Calculated properties

Task: estimate the GW (G0W0 from PBE) result for F2Ge2O (No. 12).
Answer: theoretical band-gap energy 4.69 eV

Task: estimate the PBEsol result for Mn2O4Si (No. 227) (remark: not the ground state; doubtful).
Answer: electronic DOS in a window of about ±0.4 eV centered on the Fermi energy 0.238 states/eV per atom and electron spin polarization in an energy window around EF 45.26 %

Task: estimate the rev-vdW-DF2 result for PdAu (R-3m) (+2.4% uniaxial strain along [1-100], other dimensions held) (remark: doubtful: the average over energy may be far from the value at the Fermi level itself, and can even change the other way).
Answer: electronic DOS in a window of about ±0.2 eV centered on the Fermi energy 0.685 states/eV per atom

Q: What does PBEsol give for CsKCl2 (R-3m) (at 2 GPa)?
A: The ΔV/V0 is -9.220 %.